## [Ag(CN)2]− in water, linear, singlet, ligand bound by 2 C; ligand, in any protonation state: cyanide
ωB97M-V/SMD//B3LYP-D4 with no outer waters results
IAO-derived charge on the silver atom: 0.54 e
mean IAO partial charge per coordinated CN: -0.77 e

## vapor-phase exchange reaction of SnCl4 with SiH3N(CH3)2 yielding Sn(N(CH3)2)Cl3 and SiH3Cl
transition-state theory with Eckart tunneling on ωB97M-V//ωB97X-D3(BJ) results
remark: not checked against measurements
log10(k_∞/k_coll) at 100 °C: -10.9
log10(k_∞/k_coll) at 200 °C: -9.9
log10(k_∞/k_coll) at 300 °C: -9.3
log10(k_∞/k_coll) at 400 °C: -8.8

## Pca2_1 ZrO2:(La,Ge) with 12.5% La and 6.25% Ge on the cation sublattice and 3.12% charge-compensating V_O on the O sublattice, 0 GPa, one Zr26La4Ge2O62 quasirandom supercell, spatially uniform +P to −P switching, cross-plane oxygen motion through Pbcm
r2SCAN+rVV10 results
remark: this method missed its lab check; the polar phase is strongly distorted; a more distorted form of the stress-free polar phase is lower; includes an atom's hop to another site; real films switch at far lower fields
E_c,int from the path's maximum slope, forward direction: 19.4 MV/cm
ideal coercive field from the steepest point of the switching energy profile, backward: 31.1 MV/cm

## indium gallium oxide (amorphous, 1 In per 5 Ga), O atom (neighbours Ga at 1.81 Å (which has 3 O), Ga at 1.89 Å (4 O), In at 2.36 Å (6 O); 2.26 Å from the defect) at an O vacancy (charge +1; the missing O was bonded to 3 Ga; nearest metals Ga at 1.7 Å, Ga at 1.9 Å, Ga at 2.3 Å, In at 3.5 Å and Ga at 3.7 Å)
r2SCAN meta-GGA results
remark: a learned potential made the glass; this form is never the stable one in HSE06
integrated s spin density within the atom's PAW sphere: 0.004 electrons
p contribution to the atom's net spin in its projector augmented-wave (PAW) sphere: 0.085 electrons

## wurtzite AlN with Cr on 25% of the cation sites, stress-free, one quasi-random Al36Cr12N48 cell, uniform polarization reversal through the layered hexagonal structure
DFT-LDA results
remark: not checked against measurements; a structure has almost no gap, so the k-mesh may be too coarse; an electronic state is unsure; a structure wasn't relaxed in its final electronic state
ferroelectric switching barrier: 36.9 meV per formula unit
reaction energy of polarization switching, E_final − E_initial, without dopant rearrangement: 2.0 meV per formula unit

## amorphous oxide with a metal composition of In:Ga:Zn = 5:1:6, O atom (bonded to 1 In and 3 Zn; 3.79 Å from the defect) at interstitial H (charge -1; as a hydroxyl; nearest metals Zn at 2.4 Å, Zn at 2.5 Å, In at 2.6 Å, In at 2.6 Å and In at 3.1 Å)
HSE06 on r2SCAN geometries results
remark: such values missed their lab check; a learned potential made the glass; it may ionize in a larger cell; metals trap two of the electrons, and in HSE06 such forms are almost never as stable as charge +1; includes a lasting rearrangement of the glass
NQCC C_Q for ¹⁷O: -1.86 MHz

## AlHI* → AlI* + H* on the (110) surface of CoAl
non-spin-polarized r2SCAN+rVV10//rev-vdW-DF2 in VASP results
remark: the same calculation in rev-vdW-DF2 missed its lab check; these minima needn't be the lowest
ΔE‡_fwd relative to the local minimum adjoining the TS on the reactant side: 0.023 eV
transition-state energy relative to the local minimum just after it on the reaction path: 0.156 eV

## gas-phase reaction CoCp(CO)(N2) → CoCp(N2) + CO
a collision-limit estimate on ωB97M-V//PBE0-D3(BJ) results
remark: not checked against measurements; unsure, as CCSD(T) disagrees; a ground state's spin is unsure
log10 of the upper limit to the high-pressure-limit rate constant (s⁻¹) at 200 °C: 8.3
log10 of the upper limit to the high-pressure-limit rate constant (s⁻¹) at 300 °C: 10.1
log10 of the upper limit to the high-pressure-limit rate constant (s⁻¹) at 400 °C: 11.4

## gallium zinc oxide (amorphous, 1 Ga per 1 Zn), O atom (neighbours Ga at 1.85 Å (which has 3 O), Zn at 1.88 Å (3 O), Zn at 1.92 Å (4 O); 3.3 Å from the defect) at an O vacancy (charge +1; the missing O was bonded to 3 Ga; nearest metals Ga at 1.9 Å, Ga at 2.3 Å, Zn at 2.8 Å, Ga at 3.0 Å and Zn at 3.4 Å)
HSE06 on r2SCAN geometries results
remark: not checked against measurements; a learned potential made the glass; this form is never the stable one in HSE06
isotropic ¹⁷O hyperfine constant a_iso: -60.1 MHz
smallest-magnitude principal value of the ¹⁷O hyperfine tensor: -49.6 MHz
principal ¹⁷O hyperfine coupling constant of intermediate magnitude: -50.0 MHz
¹⁷O HFC tensor principal value of greatest magnitude: -80.5 MHz

## the gas-phase dissociation FCN → CN + F, parent molecule: cyanogen fluoride
CCSD(T)//ωB97X-D3(BJ) results
remark: not checked against measurements
bond strength (BDE, 0 K): 5.19 eV

## the gas-phase ion-pair formation e⁻ + GeMe(OMe)3 → Ge(OMe)3⁺ + CH3⁻ + e⁻
PBE0-D3(BJ)//ωB97X-D3(BJ) results
remark: not checked against measurements
reaction threshold energy from thermochemistry at 0 K: 10.53 eV

## bridged organosilica glass (SiCOH) with 25% CH2 and 75% O bridges (simulated as Si32C16O48H32), one HF molecule
rev-vdW-DF2 on r2SCAN+rVV10 geometries results
remark: not checked against measurements; the glass is a bond-switching model
median permeation activation energy E_P (5 cells, maximum along the most favorable pathway through the glass, measured from the free gas): -0.04 eV
median diffusion barrier over 5 cells (highest point on the lowest-barrier path through the glass, relative to the lowest-energy site): 0.50 eV

## non-crystalline Ga2O3, Ga atom (bonded to 4 O; 2.46 Å from the defect) at interstitial H (charge -1; as H on metal; nearest metals Ga at 1.6 Å, Ga at 2.2 Å, Ga at 2.5 Å, Ga at 2.6 Å and Ga at 3.2 Å)
r2SCAN meta-GGA results
remark: such values missed their lab check; a learned potential made the glass; usually not the lowest form at this charge; includes a lasting rearrangement of the glass
⁷¹Ga C_Q: 23.3 MHz
η_Q: 0.70

## defect of charge +2 consisting of holes self-trapped as a peroxide in an amorphous oxide of indium, gallium and zinc in the atomic ratio 3:2:1, charge +2, as a peroxide ion, with O bonded to Zn at 2.07 Å, In at 2.12 Å, and O bonded to In at 2.09 Å, In at 2.24 Å
r2SCAN meta-GGA results
remark: a learned potential made the glass
oxygen–oxygen bond length: 1.489 angstrom
highest harmonic wavenumber of the defect with the host atoms frozen: 878 1/cm
mean q_Bader of that O: -0.70 e

## the gas-phase ion-pair formation e⁻ + GeCl3(OtBu) → GeCl3⁻ + OtBu⁺ (rearranged) + e⁻
PBE0-D3(BJ)//ωB97X-D3(BJ) results
remark: not checked against measurements
reaction threshold energy from thermochemistry at 0 K: 5.66 eV

## wurtzite AlN with In on 33.3% of the cation sites, (0001) film at +1% biaxial strain, one quasi-random Al32In16N48 cell, single domain
r2SCAN meta-GGA results
remark: the same calculation in r2SCAN+rVV10 missed its lab check
out-of-plane d33,f of a substrate-clamped film: 4.62 pm/V